Simulation summary

Al2InMgSr (space group Imm2, #44)
functional: r2SCAN
density of states within about 0.4 eV of the Fermi energy: 0.267 states/eV per atom

Zn2AuMg (space group I4/mmm, #139), Al_Zn defect, on 1 of 16 sublattice sites
functional: vdW-DF-cx
density of states within about 0.4 eV of the Fermi energy: 0.250 states/eV per atom